r2SCAN run on orthorhombic CaZrO3 in Pbam, #55 finished: elastic tensor component C11 = 283 GPa, elastic tensor component C12 = 112 GPa, elastic tensor component C13 = 75.0 GPa, elastic tensor component C22 = 314 GPa, elastic tensor component C23 = 103 GPa, elastic tensor component C33 = 294 GPa
r2SCAN run on Cs4Mg3H10 in Cmce finished: elastic tensor component C11 = 43.8 GPa, elastic tensor component C12 = 10.5 GPa, elastic tensor component C13 = 7.4 GPa, elastic tensor component C22 = 39.2 GPa, elastic tensor component C23 = 11.4 GPa, elastic tensor component C33 = 43.9 GPa
r2SCAN run on monoclinic Ba3Au4In7 in C2/m, #12 finished: elastic tensor component C11 = 81.7 GPa, elastic tensor component C12 = 35.4 GPa, elastic tensor component C13 = 33.1 GPa, elastic tensor component C22 = 80.5 GPa, elastic tensor component C23 = 45.7 GPa, elastic tensor component C33 = 74.1 GPa
r2SCAN run on triclinic Bi3TaO7 in P-1, #2 finished: elastic tensor component C11 = 156 GPa, elastic tensor component C12 = 39.1 GPa, elastic tensor component C13 = 49.6 GPa, elastic tensor component C22 = 119 GPa, elastic tensor component C23 = 69.1 GPa, elastic tensor component C33 = 224 GPa
r2SCAN run on monoclinic Ca2Ti2O5Se2 in C2/m, #12 finished: elastic tensor component C44 = 27.0 GPa, elastic tensor component C55 = 23.5 GPa, elastic tensor component C66 = 55.0 GPa, elastic tensor component C15 = -7.0 GPa, elastic tensor component C25 = -1.1 GPa, elastic tensor component C35 = -21.2 GPa
r2SCAN run on triclinic CaZrTi2O7 in P-1, #2 finished: elastic tensor component C24 = -3.7 GPa, elastic tensor component C25 = 1.9 GPa, elastic tensor component C26 = 3.7 GPa, elastic tensor component C34 = -4.7 GPa, elastic tensor component C35 = 2.9 GPa, elastic tensor component C36 = -1.6 GPa
r2SCAN+rVV10 run on triclinic CsAuBr6 in P-1, #2 finished: elastic tensor component C24 = -2.4 GPa, elastic tensor component C25 = -3.3 GPa, elastic tensor component C26 = -3.3 GPa, elastic tensor component C34 = -0.8 GPa, elastic tensor component C35 = 0.1 GPa, elastic tensor component C36 = 5.7 GPa
r2SCAN+rVV10 run on triclinic C12H8IN3 in P-1, #2 finished: elastic tensor component C44 = 3.3 GPa, elastic tensor component C55 = 4.1 GPa, elastic tensor component C66 = 5.6 GPa, elastic tensor component C14 = 0.5 GPa, elastic tensor component C15 = 1.8 GPa, elastic tensor component C16 = 0.2 GPa
r2SCAN run on tetragonal Mg4ZrAg5 in P4/mmm, #123 finished: elastic tensor component C11 = 99.1 GPa, elastic tensor component C12 = 62.7 GPa, elastic tensor component C13 = 70.4 GPa, elastic tensor component C33 = 89.0 GPa, elastic tensor component C44 = 57.1 GPa, elastic tensor component C66 = 47.8 GPa
r2SCAN run on hexagonal GdPd2Al3 in P6/mmm, #191 finished: elastic tensor component C11 = 199 GPa, elastic tensor component C12 = 69.7 GPa, elastic tensor component C13 = 78.1 GPa, elastic tensor component C33 = 249 GPa, elastic tensor component C44 = 68.2 GPa
r2SCAN+U run on monoclinic NiSnSbO6 in C2/c, #15 finished: elastic tensor component C44 = 79.0 GPa, elastic tensor component C55 = 68.5 GPa, elastic tensor component C66 = 71.5 GPa, elastic tensor component C15 = 53.6 GPa, elastic tensor component C25 = 6.3 GPa, elastic tensor component C35 = 20.4 GPa
r2SCAN run on La2RuGa2Ge4 in I4/mmm finished: elastic tensor component C11 = 155 GPa, elastic tensor component C12 = 56.5 GPa, elastic tensor component C13 = 64.7 GPa, elastic tensor component C33 = 169 GPa, elastic tensor component C44 = 46.8 GPa, elastic tensor component C66 = 35.4 GPa
r2SCAN run on cubic Fe2NiAl in F-43m, #216 finished: elastic tensor component C11 = 257 GPa, elastic tensor component C12 = 144 GPa, elastic tensor component C44 = 146 GPa
r2SCAN run on hexagonal Sr2Sn3O8 in P6_3mc, #186 finished: elastic tensor component C11 = 183 GPa, elastic tensor component C12 = 95.9 GPa, elastic tensor component C13 = 73.3 GPa, elastic tensor component C33 = 134 GPa, elastic tensor component C44 = 17.5 GPa
r2SCAN run on orthorhombic MgCd2S3 in Imm2, #44 finished: elastic tensor component C11 = 91.1 GPa, elastic tensor component C12 = 36.2 GPa, elastic tensor component C13 = 53.6 GPa, elastic tensor component C22 = 91.0 GPa, elastic tensor component C23 = 53.2 GPa, elastic tensor component C33 = 72.8 GPa
r2SCAN run on rhombohedral CaGa3(BO3)4 in R32, #155 finished: elastic tensor component C11 = 331 GPa, elastic tensor component C12 = 188 GPa, elastic tensor component C13 = 99.5 GPa, elastic tensor component C33 = 210 GPa, elastic tensor component C44 = 53.9 GPa, elastic tensor component C14 = 17.7 GPa